Computed values

| compound | case | functional | remark | result |
|---|---|---|---|---|
| adsorbate-free Ta (110) facet | surface Ta atom (bonded to 10 Ta, and to Al of the adsorbate; level with the adsorbate-free surface's top heavy atom) beside reacted AlMe3 (split into C2H5Al (on Ta), H (on Ta) and CH3 (on Ta)), adsorbate coverage of 0.81 per nm² | RPBE ΔSCF on r2SCAN+rVV10 geometries | its lab check passed, but had no case like this; other products may be lower | Ta 4f7/2 binding energy (referenced to the Fermi level, calibrated to one measured line) 21.67 eV; ΔBE(Ta 4f7/2) vs. the substrate peak 0.10 eV |
| bare, distorted (100) surface of cubic TaN | surface Ta atom (bonded to 5 N, and to C of the adsorbate; 0.5 Å below the adsorbate-free surface's top heavy atom; one of 4 alike) beside intact adsorbed MgCp2, adsorbate coverage of 0.65 per nm² | r2SCAN ΔSCF on r2SCAN+rVV10 geometries | its lab check passed, but had no case like this; the thin slab distorts; the surface is metastable, as it has a lower form; partly dissociated, with a bond stretched by over 18%; the slab is probably too thin, so it may be 0.4 eV off; its calibration, in a metal, may not carry over | Ta 4f7/2 binding energy (referenced to the Fermi level, calibrated to one measured line) 23.75 eV |
| Ta2O5 (amorphous, 4.7 surface OH per nm²) | surface Ta atom (bonded to 5 O, and to N of the adsorbate; 3.7 Å below the adsorbate-free surface's top heavy atom) beside intact adsorbed SiMe3(NMe2), adsorbate coverage of 0.79 per nm² | r2SCAN ΔSCF on r2SCAN+rVV10 geometries | its lab check passed, but had no case like this; one small patch, and a learned potential made the glass; the surface is metastable, as it has a lower form; its calibration, in a metal, may not carry over; at best metastable, as a reacted form is lower; less sure for a transition metal in a compound | Ta 4f7/2 BE (vs. E_vac of the adsorbate-free surface, one-point calibration to experiment) 30.80 eV |
| Ru(0001) with 1 ML of H in fcc sites | Ta atom (in C16H40N4Ta, which has no bond to the surface; bonded to 4 N) of reacted Ta(NtBu)(NEt2)3 (turned into C16H40N4Ta (with H from the slab, with no bond to the surface)), adsorbate coverage of 0.63 per nm² | RPBE ΔSCF on r2SCAN+rVV10 geometries | its lab check passed, but had no case like this; its calibration, in a metal, may not carry over; other products may be lower; a charge-transfer final state, so the main line may lie higher; less sure for a transition metal in a compound | Ta 4f7/2 binding energy (referenced to the Fermi level, calibrated to one measured line) 24.63 eV |
| hydroxylated hexagonal La2O3(0001) surface at a coverage of 10.0 OH nm⁻² | Ta atom (in C12H29N3Ta; bonded to 3 N, and to 2 O of the surface) of the adsorbed product of the step O-H* + Ta(NtBu)(NEt2)3 → O-Ta(NtBu)(NEt2)2* + HNEt2, adsorbate coverage of 0.83 per nm² | r2SCAN ΔSCF on r2SCAN+rVV10 geometries | its lab check passed, but had no case like this; one of several forms of this termination; the surface is metastable, as it has a lower form; its calibration, in a metal, may not carry over; the product may have lower forms; a little less sure, as it converged slowly; less sure for a transition metal in a compound | Ta 4f7/2 BE (vs. E_vac of the adsorbate-free surface, one-point calibration to experiment) 27.76 eV |